First-principles data

selenium dioxide in Pmc21, Pb at the Se position (site 2 of 2), with 25% lead
functional: QSGW
theoretical largest energy gap near the Fermi level: 2.994 eV
theoretical E_gap (HOMO-LUMO): 2.994 eV

ordered Ge0.2Si0.8 in I-4m2
functional: HSE06
theoretical largest energy gap near the Fermi level: 1.059 eV
theoretical E_gap (HOMO-LUMO): 1.059 eV
experiment: Ge0.2Si0.8 (alloy, amorphous): optical gap 1.62 eV (film, hydrogenated (a-Si1-xGex:H), glow discharge)